Calculated properties

Zr6RhAs2 (P31m), neutral Zr vacancy (14-fold site), 27-atom cell, from the pure elements by MACE-MPA-0 (machine-learned potential) => formation energy 1.78 eV
M-type TaLuO4, rhenium substituting for lutetium, 25% Re by optB88-vdW => total spin moment per cell 2 Bohr magnetons, highest spin moment of any atom 1.658 Bohr magnetons
SnHf2S6 (No. 162), isolated sheet, 1 layer by r2SCAN+D3(BJ) => computed smallest valence-to-conduction band gap at the same k-point 1.625 eV
MoTa7 (No. 139) by PBEsol => mean density of states in a window of roughly ±0.2 eV centred on E_F 1.189 states/eV per atom, G_Hill 65.87 GPa, Hill Young's modulus E_H 179.3 GPa, elastic stiffness coefficient c11 308.3 GPa, elastic stiffness coefficient c12 172.1 GPa, elastic stiffness coefficient c13 166.9 GPa
In2Ag2Au3 (No. 12), (100) slab, 11.8 Å film by PBEsol => mean density of states in a window of roughly ±0.2 eV centred on E_F 0.280 states/eV per atom
Zr5C4 (No. 166) by r²SCAN => ΔH_f -0.97 eV/atom
AlGa2As3 (No. 157) by r²SCAN => computed maximum gap around the Fermi energy 1.150 eV, computed ε(lowest unoccupied) − ε(highest occupied) 1.150 eV
PdK2F4 (No. 12), (110) slab, 10.0 Å film by HSE06 => computed band-gap energy 4.26 eV
Pb7S2Se2Te3 (P-1), (110) surface, 8.5 Å film by r²SCAN => surface energy 0.32 J/m^2
Ni2PdIrSi2 (No. 99) by r2SCAN+rVV10 => mean density of states in a window of roughly ±0.4 eV centred on E_F 0.357 states/eV per atom
AlCo6Ta (No. 187), neutral aluminum-on-cobalt antisite (site 2 of 2), 24-atom cell, from the pure elements by r²SCAN => formation energy -0.75 eV
Mo13Ti3 (No. 38) by PBEsol => mean density of states in a window of roughly ±0.4 eV centred on E_F 0.615 states/eV per atom